Formula; Symmetry; Case; Method; Result; measured
alpha-Ge3N4; -; -; r2SCAN; "density ρ 5.24 g/cm³; decomposition energy (negative if stable) -155 meV atom⁻¹; E_coh 4.56 eV/atom"; density 5.25 g/cm³ (α)
AgAlMg2Te4; I-42m, no. 121; temperature: 300, carriers: holes, doping: 19; r²SCAN's bands with HSE06's correction to the gap (with spin-orbit coupling); computed band gap with SOC 2.49 eV; -
Nb3Se2; I4/mmm, no. 139; -; phonons alone in r²SCAN, at 300 K; electronic mean free path ℓ at T = 300 K calculated with r²SCAN 7.7 nm; -
Li5NbO5; P-1, no. 2; -; HSE06; "computed minimum direct band gap 5.59 eV; density ρ 3.20 g/cm³; decomposition energy (negative if stable) 5 meV atom⁻¹"; -